Simulation summary

Q: What does r2SCAN+rVV10 give for the (0001) surface of Mg2Ga4O2S5Cl2 (P-3m1) (against: water)?
A: The VBM depth below vacuum (semi-local functional) is 8.58 eV and the electron affinity (semilocal DFT) is 7.51 eV.